Simulation summary

HSE run on VFeP (P6₃/mmc) finished: lowest optical phonon at the zone centre (negative if imaginary) = -118.5 cm⁻¹